Within r2SCAN, a TaN(001)/a-SiO2/TaN(001) stack with 4.0 additional O atoms per nm² (interface #2) (remark: one small model of the interface) is found to have an interfacial Ta–O bond density between electrode and oxide of 8.8 per nm² and a mean electrode-to-oxide Ta-O bond length of 1.99 Å.